DFT results

With PET-OMat-S+D3(BJ) (machine-learned potential), we obtain for LuVS4 [I41/amd, #141] (remark: without LO-TO splitting) an ω_max(Γ) of 514 cm^-1.
With PET-OMat-S (machine-learned potential), we obtain for Sc2V2PtCu [P4/mmm, #123] (remark: without LO-TO splitting) an ω_max(Γ) of 241 cm^-1.